Simulation summary

Task: estimate the ωB97M-V/SMD//B3LYP-D4 result for the second transition state in the aqueous cleavage of the Si-O bond of Si(NH2)2(OH)-OSiH3 (a cluster model of silicon oxynitride) by H3PO4 (3 further explicit waters, etchant at 1 mol/L, associative path; at this point: 2 H transfers).
Answer: bond order (Wiberg) of the Si–O linkage to the departing fragment 0.68, IAO charge on the central Si atom 1.82 e and intrinsic atomic orbital (IAO) charge of the departing oxygen -1.02 e

Q: What does B3LYP-D4/C-PCM give for H<sub>3</sub>PO<sub>4</sub> attack on a SiF<sub>3</sub>-OSi(OH)F<sub>2</sub> cluster representing SiO<sub>2</sub> with Si–O bond rupture in aqueous medium (3 additional explicit water molecules, 1 M etchant, associative mechanism) (remark: this method missed its lab check)?
A: The Gibbs free energy increase at 25 °C between the two points that define the ωB97M-V barrier is 53.8 kJ/mol.

Task: estimate the optB88-vdW//rev-vdW-DF2 result for the reaction RuCp2* → Ru(cyclo[CCHCHCHCH])(Cp)* + H* on Ru(0001) precovered with 7.5 H per nm² (surface cell area 1.59 nm²) (remark: the same calculation in rev-vdW-DF2 missed its lab check on clean surfaces' barriers; any barrier to entering the layer is left out).
Answer: apparent activation barrier, referenced to the gas-phase reactant -0.76 eV

Task: estimate the HSE06 result for substitutional S in germanium (remark: an unsure finite-size correction; this method missed its lab check on levels).
Answer: E<sub>ZPL</sub> (hole capture, initial charge 0) 0.51 eV, d<sub>FC</sub> (hole capture, initial charge state 0) 0.11 eV, mean phonon energy ħω for hole capture at q = 0 24 meV, Huang–Rhys factor S (lower bound, hole capture, q = 0) 4.3, crossing-point barrier for nonradiative multiphonon hole capture by the center in charge state 0 0.38 eV and vertical emission energy for radiative hole capture by the 0 state 0.40 eV

Q: What does ωB97M-V//ωB97X-D3(BJ) give for gas-phase elimination of an atomic oxygen anion from RuOCl4⁻ to leave RuCl4 (remark: not checked against measurements; unsure, as CCSD(T) disagrees; a ground state's spin is unsure)?
A: The fragmentation energy at 0 K is 6.14 eV.

Task: estimate the transition-state theory on optB88-vdW//r2SCAN+rVV10 result for the reaction Ru(tmm)(CO)3 → Ru(tmm)(CO)2* + CO (Ru(tmm)(CO)3 = tricarbonyl(trimethylenemethane)ruthenium) at a full inhibitor layer of (dimethylamino)dimethyl(octyl)silane (bound by SiMe2(nOct)(NMe2) + H* → SiC10H23* + C2H7N; 0.7 per nm²) on methylated amorphous SiO<sub>2</sub> with 2.8 Si-CH<sub>3</sub>/nm² and 1.4 OH/nm² (model of SiOCH) (1.45 nm² surface unit cell, gas-phase pressure of 10 Pa) (remark: not checked against measurements; one patch of a glass that a learned potential made; the slab may have a lower form; with estimated vibrations).
Answer: lg(r<sub>net</sub> / s⁻¹) per site, competing pathways excluded, T = 150 °C -15.9, lg(r<sub>net</sub> / s⁻¹) per site, competing pathways excluded, T = 250 °C -13.0 and lg(r<sub>net</sub> / s⁻¹) per site, competing pathways excluded, T = 350 °C -11.0

Q: What does HSE06-D3(BJ)//r2SCAN+rVV10 give for the reaction MoCl5 → MoCl5* (between the inhibitors) at a full inhibitor layer of aniline (bound by aniline + OH* → C6H6N* + H2O; 3.6 per nm²) on OH-covered wurtzite CoO(0001) (5.7 bridging OH/nm²) as a model for the native oxide on Co (1.40 nm² supercell) (remark: not checked against measurements; its electronic state is in doubt; the adsorbed precursor is ionized, so this holds only at about one per cell; the top may be a constrained point on the way into the layer)?
A: The activation barrier from the adsorbed state is 0.75 eV.

Task: estimate the RPBE//rev-vdW-DF2 result for C<sub>2</sub>H<sub>6</sub> adsorbed on the Cu (111) facet (remark: the same calculation in rev-vdW-DF2 missed its lab check).
Answer: adsorption energy E<sub>ads</sub> (negative = bound) 0.16 eV and E<sub>f</sub> (vs. CH<sub>4</sub>(g), H<sub>2</sub>(g)) 0.99 eV

Task: estimate the PBEsol ΔSCF on r2SCAN+rVV10 geometries result for a surface Co atom (bonded to 7 Si, and to C of the adsorbate; 0.3 Å below the adsorbate-free surface's top heavy atom) beside intact adsorbed W(CO)6 on adsorbate-free (111) surface of CoSi<sub>2</sub> with Si/Co/Si as its top three atomic layers (surface coverage 0.91 nm⁻²) (remark: its lab check passed, but had no case like this; partly dissociated, with a bond stretched by over 18%; at best metastable, as a reacted form is lower).
Answer: Co 2p3/2 core-level shift with respect to the substrate line 0.49 eV

Q: What does r2SCAN+rVV10 + harmonic transition-state theory on rescaled r2SCAN geometries and vibrations give for F migration by the interstitial mechanism in TiAl3 (space group I4/mmm) (in the fastest direction, within the (001) plane, under 1 bar of F2, as if the solution stayed dilute and no compound formed) (remark: not checked against measurements; beyond the dilute limit, so only a formal value)?
A: The log10 permeability in atoms/(m·s) at 100 °C is 35.6, the log10 permeability in atoms/(m·s) at 400 °C is 27.7 and the log10 permeability in atoms/(m·s) at 800 °C is 24.1.

Q: What does ωB97M-V//ωB97X-D3(BJ) give for gaseous TaO(OMe) (name: methoxooxotantalum) (remark: spin-contaminated)?
A: The ΔE<sub>elec</sub>(triplet − singlet) is 0.46 eV.

Task: estimate the r2SCAN+rVV10 result for free-standing α-Al<sub>2</sub>O<sub>3</sub> in the corundum structure (R-3c, (10-10) slab, thickness = 8 cation layers) (4.8 x 4.8 x 13.0 Å reference cell for hkl, uncovered surfaces) (remark: not checked against measurements).
Answer: layer-resolved ECoN averaged over both slab faces, cation layer 1 from the surface 3.8, layer-resolved ECoN averaged over both slab faces, cation layer 2 from the surface 4.9, layer-resolved ECoN averaged over both slab faces, cation layer 3 from the surface 5.5 and layer-resolved ECoN averaged over both slab faces, cation layer 4 from the surface 5.7

Q: What does PBEsol on rescaled r2SCAN geometries give for an extra Cl atom in amorphous TaN (mean over cells, without zero-point energy) (remark: not checked against measurements; an unconverged hop may be higher; a most stable site has a host atom moved to another place, and a lower one may have been missed; the glass itself settled at a site, which makes this unsure; the glass itself settled at a saddle, which makes this unsure; leaves out a cell with no converged saddle; for H in metallic glasses such barriers are mostly above the measured ones; a learned potential made the glass)?
A: The activation energy of the diffusion coefficient is 4.50 eV.

Task: estimate the TASK result for interstitial C near the interfaces of SiO<sub>2</sub> on 4H-SiC(0001) and (000-1) (3.3 Å into the amorphous SiO2 from interface 1, the Si face, (0001), of 4H-SiC against SiO2, bonded to 1 O + 1 Si at charge +2, bonded to 1 O + 2 Si at charge -2) (remark: one site in one model; includes a wider rearrangement of the stack; the same calculation in HSE06 missed its lab check).
Answer: U_eff = E(q+1) + E(q−1) − 2E(q) at q = +1 0.69 eV, U_eff = E(q+1) + E(q−1) − 2E(q) at q = 0 1.99 eV and U_eff = E(q+1) + E(q−1) − 2E(q) at q = -1 1.45 eV

Task: estimate the HSE06 on r2SCAN geometries result for an O atom (of a hydroxyl; neighbours Ga at 1.92 Å (which has 5 O), Zn at 2.03 Å (5 O), In at 2.35 Å (4 O); H at 0.975 Å; 0.98 Å from the defect) at interstitial H (charge -1; as a hydroxyl; nearest metals Ga at 2.4 Å, Zn at 2.6 Å, Ga at 2.6 Å, Ga at 2.6 Å and In at 2.9 Å) in amorphous In-Ga-Zn-O (In:Ga:Zn = 2:1:1) (remark: such values missed their lab check; a learned potential made the glass; the structure isn't a minimum in HSE06; metals trap two of the electrons, and in HSE06 such forms are almost never as stable as charge +1; includes a lasting rearrangement of the glass).
Answer: nuclear quadrupole coupling constant C_Q of ¹⁷O -5.99 MHz and quadrupolar asymmetry parameter η<sub>Q</sub> 0.45

Task: estimate the RPBE + Boltzmann transport with electron-phonon scattering result for beta-ditantalum hydride (space group #21) (lattice constants ordered as a < b < c) (remark: the same calculation in r2SCAN missed its lab check on Hall coefficients for a constant mean free path).
Answer: ordinary low-field Hall coefficient R<sub>H</sub> for B ∥ a at 295 K (negative for electrons) 1.77 ×10⁻¹⁰ m³/C, ordinary low-field Hall coefficient R<sub>H</sub> for B ∥ b at 295 K (negative for electrons) 1.59 ×10⁻¹⁰ m³/C, low-field ordinary Hall coefficient R<sub>H</sub> at 295 K for B ∥ c 0.909 ×10⁻¹⁰ m³/C, ordinary ⟨R<sub>H</sub>⟩ (295 K, B → 0, orientation average) 1.42 ×10⁻¹⁰ m³/C and phonon-limited μ<sub>H</sub> at 295 K (from directional averages) 12 cm²/Vs

Task: estimate the harmonic transition-state theory on rev-vdW-DF2 result for the reaction SiBrI* → SiI* + Br* on Si-terminated tetragonal MoSi2(112) (remark: this method missed its lab check on barriers; the surface itself rearranges).
Answer: 300 °C reverse rate constant per site at unit coverages, log10(k/s⁻¹) 7.9

Task: estimate the B2GP-PLYP-D3(BJ)//ωB97X-D3(BJ) result for gaseous RuMeCl (name: chloro(methyl)ruthenium) (remark: a ground state's spin is unsure).
Answer: ΔE(quintet → triplet) excluding zero-point energy 0.12 eV

Task: estimate the r2SCAN on r2SCAN+rVV10 geometries result for one Ar atom in organosilicate glass (SiCOH) with one methyl group to each Si (modelled as Si22C22O33H66) (at one cell's bottleneck, centred 1.66 Å from the nearest atom of the undisturbed glass, closest contact Ar to H 2.53 Å) (remark: not checked against measurements; the glass is a bond-switching model; the gas only turns or shifts at the saddle; one of the path's saddles is unconfirmed, so the barrier may be too low).
Answer: permeation activation energy E<sub>P</sub> (maximum along the most favorable pathway through the glass, measured from the free gas) 0.44 eV and migration energy E<sub>m</sub> (deepest site to the peak of the lowest-barrier path across the glass) 0.43 eV

Q: What does rev-vdW-DF2 give for CHCH<sub>2</sub>CH<sub>2</sub>C adsorbed on the Ir (111) facet?
A: The Bader charge on the adsorbate (net) is -0.38 e, the ΔΦ upon adsorption (1 adsorbate per 1.03 nm²) is -0.78 eV and the highest unscaled harmonic adsorbate frequency ω<sub>max</sub> is 2985 cm^-1.

Q: What does binary-encounter-Bethe (BEB) theory on Hartree-Fock orbitals with an ωB97M-V threshold give for gaseous Pd(hfac) (name: (hexafluoroacetylacetonato)palladium) (remark: not checked against measurements; its ionization threshold is unsure; Hartree-Fock's electronic state may differ from DFT's)?
A: The electron-impact TICS at 70 eV is 18.8 Å², the electron-impact TICS at 100 eV is 20.0 Å², the electron-impact TICS at 200 eV is 18.1 Å², the electron-impact TICS at 500 eV is 11.9 Å² and the electron-impact TICS at 1000 eV is 7.53 Å².

Q: What does r2SCAN+rVV10 + harmonic transition-state theory on rescaled r2SCAN geometries and vibrations give for S migration by the interstitial mechanism in RuSi (space group Pm-3m) (under 1 bar of S2, as if the solution stayed dilute and no compound formed) (remark: not checked against measurements; the small cell strains the interstitial, raising its energy; the small cell strains the saddle, raising its energy)?
A: The log10 permeability in atoms/(m·s) at 100 °C is -79.0, the log10 permeability in atoms/(m·s) at 400 °C is -36.0 and the log10 permeability in atoms/(m·s) at 800 °C is -16.0.

Q: What does transition-state theory on HSE06-D3(BJ)//r2SCAN+rVV10 give for the reaction C2H3O2* + H2O → AcOH + OH* at a full inhibitor layer of acetic acid (bound by AcOH + OH* → C2H3O2* + H2O; 3.4 per nm²) on amorphous WO<sub>3</sub> surface bearing 4.1 OH groups per square nanometer, a model of the native oxide on W metal (1.46 nm² surface unit cell, gas-phase pressure of 10 Pa) (remark: r2SCAN+rVV10 missed its lab check on layers' densities and losses; a higher saddle may lie on the way; one patch of a glass that a learned potential made; other bonds change too)?
A: The Arrhenius activation energy of the reaction from the adsorbed state at 250 °C is 1.81 eV, the log10 of the surface reaction rate constant relative to the adsorbed state, k in s⁻¹, T = 250 °C is -4.8 and the decadic logarithm of the reverse reaction rate constant, k in s⁻¹, at 250 °C is -7.3.

Q: What does r²SCAN give for a Ga atom (bonded to 4 O; 3.21 Å from the defect) at interstitial H (charge +1; as a hydroxyl; nearest metals Ga at 2.5 Å, In at 2.7 Å, Ga at 2.8 Å, In at 3.1 Å and Ga at 3.2 Å) in amorphous In-Ga-Zn-O (In:Ga:Zn = 1:4:1) (remark: such values missed their lab check; a learned potential made the glass; the sign means little, as η is near 1)?
A: The gallium-71 quadrupolar coupling C_Q is -14.1 MHz and the quadrupolar asymmetry parameter η<sub>Q</sub> is 0.95.

Task: estimate the r2SCAN with semicore states result for a Zn atom (bonded to 4 O at 1.90 to 2.10 Å) in InGaZnO<sub>4</sub> in a low-density amorphous state at 5.24 g/cm³ (sample 8, generated by quenching, no defect introduced) (remark: such values missed their lab check; a learned potential made the glass).
Answer: ⁶⁷Zn quadrupole coupling C_Q (eQV_zz/h) -23.3 MHz

Q: What does CCSD(T)//ωB97X-D3(BJ) give for the gas-phase dissociative ionization e⁻ + SnH2Br → SnHBr⁺ + H + 2 e⁻ (remark: not checked against measurements)?
A: The thermochemical threshold E<sub>th</sub>(0 K) is 10.56 eV.

Q: What does DD-r2SCAN give for a Ni dopant on a Hf site in monoclinic hafnium oxide (M<sub>tot</sub> = 1 μ_B at q = -1, M<sub>tot</sub> = 2 μ_B at q = -2) (remark: the spin is unsure; the host also self-traps holes; such barriers missed their lab check, and real ones can be far lower)?
A: The Marcus barrier height for hole trapping at the defect with charge -2 is 0.06 eV.

Task: estimate the r2SCAN+rVV10 result for polar o-phase ZrO<sub>2</sub> with Ce replacing 6.25% of the cations plane by plane, in adjacent cation planes normal to its b axis (Zr<sub>30</sub>Ce<sub>2</sub>O<sub>64</sub> cell relaxed to zero stress, P reversal in 32 f.u., lowest-energy path obtained with no constraints imposed) (remark: not checked against measurements; its saddle is one of uniform reversal).
Answer: switching barrier E<sub>b</sub> 31.6 meV per formula unit

Q: What does scalar-relativistic CCSD(T) give for an isolated system of one neutral aluminum atom and one neutral calcium atom (ΔE = E<sub>pair</sub> − ΣE_atom, lowest electronic state identified) (remark: not checked against measurements)?
A: The pair potential V(r) at r = 0.5 Å is 632.8 eV, the pair potential V(r) at r = 0.6 Å is 372.7 eV, the pair potential V(r) at r = 0.7 Å is 239.8 eV, the pair potential V(r) at r = 0.8 Å is 165.1 eV, the pair potential V(r) at r = 0.9 Å is 116.5 eV and the pair potential V(r) at r = 1 Å is 80.75 eV.

Task: estimate the rev-vdW-DF2 result for the activated complex for oxygen diffusion into the silicon-terminated (110) face of Mo<sub>3</sub>Si (O areal density 1.5 × 10¹⁴ cm⁻², lowest-energy subsurface site no deeper than 2.15 Å ↔ lowest-energy site at 2.15–4.3 Å depth).
Answer: vibrational wavenumber of O in the frozen host (lower of two modes normal to the path) 581 cm^-1 and wavenumber ν̃ of the higher of two localised O modes across the path in a static lattice 688 cm^-1

Q: What does r2SCAN on HSE06 geometries give for interstitial C in 4H-SiC (space group P63mc) (4H polytype, charge -1, spin 1/2, about Cs symmetry, nucleus: C with 4 Si at 1.85 to 1.89 Å, 2.8 Å from the atom with the most spin, mean of 2 alike) (remark: in a test radical the isotropic part was over 25% off the all-electron value)?
A: The isotropic ¹³C hyperfine coupling constant is 16.5 MHz and the anisotropic ¹³C HFC A<sub>aniso</sub> (A∥ = A<sub>iso</sub> + 2A_aniso) is 2.03 MHz.

Q: What does optB88-vdW//rev-vdW-DF2 give for SiCl<sub>2</sub> on Si-terminated tetragonal WSi<sub>2</sub>(112) (remark: the same calculation in rev-vdW-DF2 missed its lab check on binding energies)?
A: The harmonic ΔG<sub>ads</sub> at 200 °C, 10 Pa is -0.84 eV, the harmonic ΔG<sub>ads</sub> at 300 °C, 10 Pa is -0.58 eV and the harmonic ΔG<sub>ads</sub> at 400 °C, 10 Pa is -0.32 eV.